Simulation summary

crystal	symmetry	method	result
tetragonal PtRhLaGe₂	P4/nmm	r²SCAN	bulk modulus 140 GPa
hexagonal In₃PtCa₃Si₂	P-62m	r²SCAN	electrons per atom (filled shells, Si 3p) 3.6; band centre from the Fermi level (filled shells, Si 3p) -2.01 eV
Cr3GeC	Cmcm	r²SCAN	mean Bader charge (Cr) 0.84 e; mean Bader charge (Ge) -0.91 e; mean Bader charge (C) -1.62 e
tetragonal Sc₂Ba₃O₅F₂	I4/mmm	r²SCAN	electron density of states mass 0.74 m_e; effective density of conduction states at 300 K 1.6e+19 per cm³; distance to the next conduction band 0.02 eV; hole mass 2.0 m_e; hole density of states mass 4.1 m_e; effective density of valence states at 300 K 2.1e+20 per cm³
monoclinic PaAg₂Rb₂Te₄	C2/m	HSE	computed band gap 1.31 eV
monoclinic NaTmS₂O₈	P2₁/m	r²SCAN	electron mass (along b) 0.99 m_e; electron mass (along a) 3.4 m_e; electron mass (normal to the ab plane) 50 m_e
trigonal Sn₃AlIn₂Au₄	P3m1	r²SCAN	bulk modulus 80 GPa
Ca2LaIn9	P4/mmm	r²SCAN	interband ε2 (3 eV) 5.6; interband ε2 (5 eV) 5.4
cubic Zn₄AuAg	F-43m	r²SCAN	states at Fermi level with spin-orbit coupling 0.16 per eV per atom
orthorhombic CuSc₂Y	Immm	r²SCAN	net moment 0.00 μB/atom
hexagonal Al₃CrY₃Si₂	P-62m	r²SCAN	energy of formation -0.63 eV/atom
monoclinic Pt₂Ni	P2₁/c	r²SCAN	mean Bader basin volume (Ni) 10.2 Å³; mean Bader basin volume (Pt) 16.0 Å³
CeTeCl	P4/nmm	r2SCAN+rVV10	net moment 0.00 μB/atom
hexagonal Al₃PtCo₂Zr₃	P-62m	r²SCAN	mean Bader charge (Zr) 1.47 e; mean Bader charge (Co) -1.96 e; mean Bader charge (Pt) -3.51 e; mean Bader charge (Al) 1.01 e
triclinic K₂Mn(SeO₄)₂·2H₂O	P-1	r2SCAN+U	elastic constant (C24) 8.2 GPa; elastic constant (C25) -0.3 GPa; elastic constant (C26) 0.5 GPa; elastic constant (C34) 6.1 GPa; elastic constant (C35) -2.6 GPa; elastic constant (C36) -0.2 GPa
orthorhombic AcLi₂PO	Cmcm	r²SCAN	nearest neighbours (Li–O) 1.93 Å; nearest neighbours (Li–P) 2.48 Å; nearest neighbours (Ac–O) 2.73 Å